Computed values

DFT-PBEsol run on Zn3Se2Te (I-4m2), +3% uniaxial strain along [100], other dimensions held finished: absorption edge at α = 10 μm⁻¹ = 2.409 eV, reflectivity at 589 nm = 28.54 %, 589 nm refractive index = 3.267, optical extinction coefficient at a wavelength of 589 nm = 0.283, 193 nm refractive index = 1.801, optical extinction coefficient at a wavelength of 193 nm = 2.215
DFT-PBEsol run on O6Sc3Y (R-3) finished: absorption edge at α = 10 μm⁻¹ = 4.444 eV, reflectivity at 589 nm = 14.23 %, 589 nm refractive index = 2.212, optical extinction coefficient at a wavelength of 589 nm = 0.000, 193 nm refractive index = 2.282
DFT-PBEsol run on AlO6Sn2Ta (Fm-3m), constrained to the ScSn2TaO6 lattice finished: absorption edge at α = 10 μm⁻¹ = 3.037 eV, reflectivity at 589 nm = 27.73 %, 589 nm refractive index = 3.209, 193 nm refractive index = 1.414, optical extinction coefficient at a wavelength of 193 nm = 2.012
mBEEF run on SiS2 (P-3m1), on the lattice of SiSe2 finished: absorption edge at α = 10 μm⁻¹ = 3.886 eV, reflectivity at 589 nm = 20.57 %, 589 nm refractive index = 2.660, optical extinction coefficient at a wavelength of 589 nm = 0.000, 193 nm refractive index = 3.015, optical extinction coefficient at a wavelength of 193 nm = 2.155
DFT-r2SCAN run on CuLi2S4Sb (Pc), -2% isotropic strain within the (001) plane finished: absorption edge at α = 10 μm⁻¹ = 1.757 eV, reflectivity at 589 nm = 23.71 %, 589 nm refractive index = 2.408, optical extinction coefficient at a wavelength of 589 nm = 1.005, 193 nm refractive index = 2.525, optical extinction coefficient at a wavelength of 193 nm = 1.721
r2SCAN+D3(BJ) run on gold(III) fluoride (C2/m) finished: absorption edge at α = 10 μm⁻¹ = 4.987 eV, reflectivity at 589 nm = 10.41 %, 589 nm refractive index = 1.946, optical extinction coefficient at a wavelength of 589 nm = 0.099, 193 nm refractive index = 0.943, optical extinction coefficient at a wavelength of 193 nm = 1.328
DFT-r2SCAN run on GeNi3Si2Ti3 (Imm2) finished: absorption edge at α = 10 μm⁻¹ = 1.594 eV, reflectivity at 589 nm = 53.92 %, 589 nm refractive index = 5.167, optical extinction coefficient at a wavelength of 589 nm = 2.611, 193 nm refractive index = 1.643, optical extinction coefficient at a wavelength of 193 nm = 2.315
B3LYP run on chalcopyrite ZnSnP2 (I-42d), +1% biaxial strain in the (001) plane finished: absorption edge at α = 10 μm⁻¹ = 2.747 eV, reflectivity at 589 nm = 31.04 %, 589 nm refractive index = 3.506, optical extinction coefficient at a wavelength of 589 nm = 0.178, 193 nm refractive index = 1.950, optical extinction coefficient at a wavelength of 193 nm = 2.847
DD-RSH-CAM run on C5CuN6OOs (I4mm) finished: absorption edge at α = 10 μm⁻¹ = 6.851 eV, reflectivity at 589 nm = 5.071 %, 589 nm refractive index = 1.581, optical extinction coefficient at a wavelength of 589 nm = 0.000, 193 nm refractive index = 1.960, optical extinction coefficient at a wavelength of 193 nm = 0.028
HLE17 run on Cl6InY (C2) finished: absorption edge at α = 10 μm⁻¹ = 4.492 eV, reflectivity at 589 nm = 8.060 %, 589 nm refractive index = 1.793, optical extinction coefficient at a wavelength of 589 nm = 0.000, 193 nm refractive index = 2.344, optical extinction coefficient at a wavelength of 193 nm = 1.027
DFT-r2SCAN run on α-tellurium dioxide (P41212), +1% isotropic strain within the (001) plane finished: absorption edge at α = 10 μm⁻¹ = 3.753 eV, reflectivity at 589 nm = 16.87 %, 589 nm refractive index = 2.394, optical extinction coefficient at a wavelength of 589 nm = 0.000, 193 nm refractive index = 1.881, optical extinction coefficient at a wavelength of 193 nm = 1.442; vs measured: unstrained TeO2 (P41212): refractive index 2.35
DFT-PBEsol run on GeHfO3 (P4mm) finished: absorption edge at α = 10 μm⁻¹ = 3.255 eV, reflectivity at 589 nm = 21.50 %, 589 nm refractive index = 2.729, optical extinction coefficient at a wavelength of 589 nm = 0.000, optical extinction coefficient at a wavelength of 193 nm = 1.851
TASK run on Br2GeSeSr4 (P2/m) finished: absorption edge at α = 10 μm⁻¹ = 2.238 eV, reflectivity at 589 nm = 19.04 %, 589 nm refractive index = 2.496, optical extinction coefficient at a wavelength of 589 nm = 0.331, 193 nm refractive index = 1.857, optical extinction coefficient at a wavelength of 193 nm = 0.883
HLE17 run on AgBaSbSr (F-43m), constrained to the BaSrAgBi lattice finished: absorption edge at α = 10 μm⁻¹ = 0.892 eV, reflectivity at 589 nm = 29.91 %, 589 nm refractive index = 2.969, optical extinction coefficient at a wavelength of 589 nm = 1.091, 193 nm refractive index = 1.019, optical extinction coefficient at a wavelength of 193 nm = 1.340
GW (G0W0 from HSE06) run on BaO3Pb2 (C2/c), under 2 GPa finished: absorption edge at α = 10 μm⁻¹ = 3.436 eV, reflectivity at 589 nm = 16.54 %, 589 nm refractive index = 2.371, optical extinction coefficient at a wavelength of 589 nm = 0.000, 193 nm refractive index = 2.066, optical extinction coefficient at a wavelength of 193 nm = 1.475
DFT-PBEsol run on zinc silicon phosphide (Pna21), +0.75% strain applied along the [100] axis finished: absorption edge at α = 10 μm⁻¹ = 2.563 eV, reflectivity at 589 nm = 36.37 %, 589 nm refractive index = 4.037, optical extinction coefficient at a wavelength of 589 nm = 0.071, 193 nm refractive index = 1.431, optical extinction coefficient at a wavelength of 193 nm = 2.761; vs measured: unstrained ZnSiP2 (I-42d): refractive index 3.31 (at 600 nm, in the basal plane, 300 K)